Simulation summary

tetragonal Ba2Pt3AuGa4 in P-4m2, No. 115 was studied in r2SCAN, where its ρλ product along the least favorable axis equals 43.1 ×10⁻¹⁶ Ω m².

Within r2SCAN, Y10Al4Ge11 in C2/m is found to have a ρλ product along the least favorable axis of 36.1 ×10⁻¹⁶ Ω m².

trigonal Ba3SrPt2O9 in P-3m1, No. 164 was studied in r2SCAN, where its ρλ product along the least favorable axis equals 44.4 ×10⁻¹⁶ Ω m² and its current spin polarization equals -100 %.

MgPdPt in P63/mmc was studied in r2SCAN, where its ρλ product along the least favorable axis equals 18.1 ×10⁻¹⁶ Ω m².